Simulation summary

PBE run on fcc titanium finished: lattice constant a = 4.109 Å, density ρ = 4.584 g/cm3, mean distance to the closest neighbouring atom = 2.905 Å, smallest interatomic separation = 2.905 Å; vs experiment: Ti (P63/mmc): density = 4.5 g/cm³ (298 K); Ti (fcc, Fm-3m): a = 4.02 Å (film, nanostructure, nanocrystalline, initial growth stage, ion-beam sputtered)
PBEsol run on wurtzite gallium arsenide, lead dopant on a gallium site, 1 in 24 finished: lattice constant a = 4.018 Å, lattice constant c = 6.608 Å, ⟨dNN⟩ (dopant site, 4-fold coordination) = 2.715 Å, volume change per atom = 2.142 %
r²SCAN run on BiSb3Se4Te2, two-dimensional crystal finished: lattice constant a = 4.140 Å, b = 7.241 Å, separation of the outermost nuclei along the surface normal = 7.292 Å
PBE+D3(BJ) run on Sb4Te5Se (Pm), phosphorus dopant on a tellurium site (site 5 of 5), 20% P finished: lattice constant a = 7.471 Å, b = 4.109 Å, lattice constant c = 9.609 Å, ⟨dNN⟩ (dopant site, 6-fold coordination) = 2.911 Å, volume change per atom = -6.984 %